First-principles data

Boltzmann equation in r2SCAN predicts that MgO₄PtZn in P4₁22, tetragonal (temperature: 300, grain: 20) has a mean κ_lat at T = 300 K obtained by solving the phonon Boltzmann equation with r2SCAN force constants of 31.10 W/m-K, a r2SCAN BTE phonon thermal conductivity κ_ph in the direction of poorest heat conduction at 300 K of 29.82 W/m-K, an anisotropy factor κ_lat(max)/κ_lat(min) at T = 300 K from the BTE with the r2SCAN meta-GGA of 1.13, a mean relative spectral width of the phonon modes at 300 K from Boltzmann transport theory at the r²SCAN level of 0.72 %, an off-diagonal fraction κ_OD/κ_L at 300 K (BTE, r2SCAN) of 0.97 % and an average lattice thermal conductivity at 300 K for a grain size of 20 nm (r2SCAN) of 3.87 W/m-K. Boltzmann equation in r2SCAN gives BeTe₂Zn in I4̄2d, tetragonal (temperature: 300) a mean κ_lat at T = 300 K obtained by solving the phonon Boltzmann equation with r2SCAN force constants of 15.71 W/m-K, a minimum over directions of the r2SCAN lattice thermal conductivity (LTC) at 300 K of 15.02 W/m-K, a lattice thermal conductivity anisotropy κ_max/κ_min at 300 K (r2SCAN) of 1.07, a mean relative phonon linewidth at 300 K (r2SCAN) of 0.5 % and an off-diagonal fraction κ_OD/κ_L at 300 K (BTE, r2SCAN) of 0.95 %. Boltzmann equation in r2SCAN predicts that CdInSbTe in Pmn2₁, orthorhombic (temperature: 300) has a mean κ_lat at T = 300 K obtained by solving the phonon Boltzmann equation with r2SCAN force constants of 5.04 W/m-K, a minimum over directions of the r2SCAN lattice thermal conductivity (LTC) at 300 K of 4.52 W/m-K, an anisotropy factor κ_lat(max)/κ_lat(min) at T = 300 K from the BTE with the r2SCAN meta-GGA of 1.21, a mean relative spectral width of the phonon modes at 300 K from Boltzmann transport theory at the r²SCAN level of 1.74 % and an off-diagonal fraction κ_OD/κ_L at 300 K (BTE, r2SCAN) of 1.71 %. Boltzmann equation in r2SCAN+rVV10 gives Mg2Cd2Te3Se in Cm (temperature: 300) a mean κ_lat at T = 300 K obtained by solving the phonon Boltzmann equation with r2SCAN force constants of 3.97 W/m-K, a r2SCAN BTE phonon thermal conductivity κ_ph in the direction of poorest heat conduction at 300 K of 3.38 W/m-K, an anisotropy factor κ_lat(max)/κ_lat(min) at T = 300 K from the BTE with the r2SCAN meta-GGA of 1.34, a mean relative phonon linewidth at 300 K (dispersion-corrected r2SCAN) of 1.4 % and a wave-like tunneling fraction of the lattice thermal conductivity at 300 K from r2SCAN with van der Waals corrections of 1.50 %. Boltzmann equation in r2SCAN predicts that Zn2SiS4 in I-4 (temperature: 300) has a mean κ_lat at T = 300 K obtained by solving the phonon Boltzmann equation with r2SCAN force constants of 11.03 W/m-K, a r2SCAN BTE phonon thermal conductivity κ_ph in the direction of poorest heat conduction at 300 K of 10.58 W/m-K, an anisotropy factor κ_lat(max)/κ_lat(min) at T = 300 K from the BTE with the r2SCAN meta-GGA of 1.06, a mean relative spectral width of the phonon modes at 300 K from Boltzmann transport theory at the r²SCAN level of 1.11 % and an off-diagonal fraction κ_OD/κ_L at 300 K (BTE, r2SCAN) of 0.71 %. Boltzmann equation in r2SCAN gives BaMg₂O₃ in Cmc2₁, orthorhombic (temperature: 300) a mean κ_lat at T = 300 K obtained by solving the phonon Boltzmann equation with r2SCAN force constants of 5.60 W/m-K, a minimum over directions of the r2SCAN lattice thermal conductivity (LTC) at 300 K of 5.14 W/m-K, an anisotropy factor κ_lat(max)/κ_lat(min) at T = 300 K from the BTE with the r2SCAN meta-GGA of 1.25, a mean relative spectral width of the phonon modes at 300 K from Boltzmann transport theory at the r²SCAN level of 2.01 % and an off-diagonal fraction κ_OD/κ_L at 300 K (BTE, r2SCAN) of 7.97 %. Boltzmann equation in r2SCAN predicts that ordered Mg₀.₇₅Zn₀.₂₅Se in I4̄2m, tetragonal (temperature: 300, grain: 20) has a mean κ_lat at T = 300 K obtained by solving the phonon Boltzmann equation with r2SCAN force constants of 14.88 W/m-K, a r2SCAN BTE phonon thermal conductivity κ_ph in the direction of poorest heat conduction at 300 K of 14.52 W/m-K, an anisotropy factor κ_lat(max)/κ_lat(min) at T = 300 K from the BTE with the r2SCAN meta-GGA of 1.04, a mean relative spectral width of the phonon modes at 300 K from Boltzmann transport theory at the r²SCAN level of 0.76 %, an off-diagonal fraction κ_OD/κ_L at 300 K (BTE, r2SCAN) of 0.77 % and an average lattice thermal conductivity at 300 K for a grain size of 20 nm (r2SCAN) of 3.25 W/m-K. Boltzmann equation in r2SCAN gives orthorhombic BeN₂Si in Pna2₁, orthorhombic (temperature: 300) a mean κ_lat at T = 300 K obtained by solving the phonon Boltzmann equation with r2SCAN force constants of 144.44 W/m-K, a minimum over directions of the r2SCAN lattice thermal conductivity (LTC) at 300 K of 140.2 W/m-K, an anisotropy factor κ_lat(max)/κ_lat(min) at T = 300 K from the BTE with the r2SCAN meta-GGA of 1.06, a mean relative spectral width of the phonon modes at 300 K from Boltzmann transport theory at the r²SCAN level of 0.16 % and an off-diagonal fraction κ_OD/κ_L at 300 K (BTE, r2SCAN) of 0.18 %. Boltzmann equation in r2SCAN gives BaNb₂O₆Ti₂ in I4/mmm, tetragonal (temperature: 300) (remark: without scattering by electrons; metallic, and in good metals electrons carry most of the heat; the lattice part leaves out scattering by electrons, so may be too high) a mean κ_lat at T = 300 K obtained by solving the phonon Boltzmann equation with r2SCAN force constants of 6.91 W/m-K, a minimum over directions of the r2SCAN lattice thermal conductivity (LTC) at 300 K of 5.08 W/m-K and a lattice thermal conductivity anisotropy κ_max/κ_min at 300 K (r2SCAN) of 1.54. Boltzmann equation in r2SCAN+rVV10 predicts that CuHg2InSe4 in I-42m (temperature: 300, grain: 20) (remark: without scattering by electrons) has a mean κ_lat at T = 300 K obtained by solving the phonon Boltzmann equation with r2SCAN force constants of 1.02 W/m-K, a r2SCAN BTE phonon thermal conductivity κ_ph in the direction of poorest heat conduction at 300 K of 0.74 W/m-K, an anisotropy factor κ_lat(max)/κ_lat(min) at T = 300 K from the BTE with the r2SCAN meta-GGA of 1.58 and a r²SCAN+rVV10 κ_l,avg at T = 300 K and grain size d = 20 nm of 0.623 W/m-K. Boltzmann equation in r2SCAN+rVV10 gives AsInSeZn in Pmn2₁, orthorhombic (temperature: 300) a mean κ_lat at T = 300 K obtained by solving the phonon Boltzmann equation with r2SCAN force constants of 10.13 W/m-K, a r2SCAN BTE phonon thermal conductivity κ_ph in the direction of poorest heat conduction at 300 K of 9.57 W/m-K, an anisotropy factor κ_lat(max)/κ_lat(min) at T = 300 K from the BTE with the r2SCAN meta-GGA of 1.09, a mean relative spectral width of the phonon modes at 300 K from Boltzmann transport theory at the r²SCAN level of 1.24 % and an off-diagonal fraction κ_OD/κ_L at 300 K (BTE, r2SCAN) of 1.32 %. Boltzmann equation in r2SCAN+rVV10 predicts that Mg₃Sb₂ in P3̄m1, trigonal (temperature: 300) has a mean κ_lat at T = 300 K obtained by solving the phonon Boltzmann equation with r2SCAN force constants of 1.57 W/m-K, a r2SCAN BTE phonon thermal conductivity κ_ph in the direction of poorest heat conduction at 300 K of 1.55 W/m-K, an anisotropy factor κ_lat(max)/κ_lat(min) at T = 300 K from the BTE with the r2SCAN meta-GGA of 1.03, a mean relative spectral width of the phonon modes at 300 K from Boltzmann transport theory at the r²SCAN level of 6.02 % and an off-diagonal fraction κ_OD/κ_L at 300 K (BTE, r2SCAN) of 8.66 %. When Mg3Sb2 (P-3m1) is measured, the thermal conductivity is 1.4 W/(m K) (300 K, lattice part, p-type, approximate).